| formula | system | theory | remark | quadrupole coupling C_Q of ¹⁷O [MHz] |
|---|---|---|---|---|
| amorphous InGaZnO4 (a-InGaZnO4) | O atom (bonded to 2 Ga and 1 Zn; 3.69 Å from the defect) at an O vacancy holding one H (charge +1; as H on metal; the missing O was bonded to 3 In and 1 Zn; nearest metals In at 2.1 Å, In at 2.3 Å, In at 2.4 Å, Zn at 2.4 Å and Zn at 3.0 Å) | LAK on r2SCAN geometries | such values missed their lab check; a learned potential made the glass | 3.63 |